{"compound": "Cd5S3Te2", "space_group": "C2", "method": "PBEsol", "formation enthalpy [eV per atom]": -0.52}
{"compound": "AlB4N5", "space_group": "I-4m2", "method": "PET-MAD-S 1.6 (machine-learned potential)", "formation enthalpy [eV per atom]": -1.22}
{"compound": "Mg4S2SeTe", "space_group": "C2/m", "method": "HSE06", "remark": "doubtful", "directionally averaged hole effective mass (harmonic mean) [mₑ]": 0.353}
{"compound": "ordered Hf0.5Ti0.5NbSe4", "space_group": "#12", "method": "r2SCAN", "calculated bandgap [eV]": 0.00}